We ran DFT-PBEsol on Y2TeSe (R3m) and found that its near-Fermi-level density of states (DOS, window half-width ≈ 0.2 eV) is 0.199 states/eV per atom.

We ran HISS on lanthanum aluminum telluride (La2AlTe) (P4/mmm) (same cell size and shape as La2GaTe) and found that its near-Fermi-level density of states (DOS, window half-width ≈ 0.2 eV) is 0.669 states/eV per atom and its Fermi velocity averaged over the Fermi surface is 3.487 10⁵ m/s.